DFT results

## stannite Cu₂CdSiTe₄ (I-42m, #121), +3% equibiaxial strain in (110), other strain components zero
r²SCAN results
minimum optical phonon frequency ω_min at the Γ point (imaginary modes negative): 47.54 cm^-1

## TiTaAgAl (Pmmm, #47)
HISS results
minimum optical phonon frequency ω_min at the Γ point (imaginary modes negative): 133.8 cm^-1

## NaBGeO₄ (I-4, #82)
GGA-PBEsol results
minimum optical phonon frequency ω_min at the Γ point (imaginary modes negative): 160.6 cm^-1
average ε∞: 2.864
zero-frequency electronic refractive index (directional average): 1.692
birefringence Δn (ne − no): 0.004

## NaLiRaSnSe₄ (I-4, #82), +2.4% strain applied along the [001] axis
r²SCAN results
minimum optical phonon frequency ω_min at the Γ point (imaginary modes negative): 56.03 cm^-1
average ε∞: 4.920
zero-frequency electronic refractive index (directional average): 2.218
birefringence Δn (ne − no): -0.005

## NbMoN (P4/nmm, #129), -1% equibiaxial strain in (001)
r²SCAN results
minimum optical phonon frequency ω_min at the Γ point (imaginary modes negative): 144.5 cm^-1

## L12 PtNi₃, +1.5% equibiaxial strain in (001)
MEAM (force field) results
minimum optical phonon frequency ω_min at the Γ point (imaginary modes negative): 152.4 cm^-1

## Cd₄Zn₂Se₂Te₃S (P1, #1), +2% equibiaxial strain in (100), other strain components zero
HSE06 results
minimum optical phonon frequency ω_min at the Γ point (imaginary modes negative): 39.41 cm^-1

## ScPt₂Zn (I4/mmm, #139)
r²SCAN results
minimum optical phonon frequency ω_min at the Γ point (imaginary modes negative): 99.64 cm^-1

## Hf₂WIn (P4/mmm, #123)
PET-OMat-S (machine-learned potential) results
minimum optical phonon frequency ω_min at the Γ point (imaginary modes negative): 90.58 cm^-1

## Sc₂InAlN₄ (R-3m, #166), -0.75% equibiaxial strain in (0001)
r²SCAN results
minimum optical phonon frequency ω_min at the Γ point (imaginary modes negative): 123.2 cm^-1
orientation-averaged phonon thermal conductivity at 300 K: 10.72 W/mK
lattice thermal conductivity perpendicular to the c axis at 300 K: 12.62 W/mK
lattice thermal conductivity κL along c at 300 K: 6.927 W/mK
orientation-averaged phonon thermal conductivity at 300 K for isotopically pure material: 10.73 W/mK

## BaCuAlSi2 (I-4m2)
MACE-MPA-0 (machine-learned potential) results
minimum optical phonon frequency ω_min at the Γ point (imaginary modes negative): 46.36 cm^-1

## Zr₂PtS₆ (P-3m1, #164), +3% strain applied along the [1-100] axis
HSE06+D3 results
minimum optical phonon frequency ω_min at the Γ point (imaginary modes negative): 21.09 cm^-1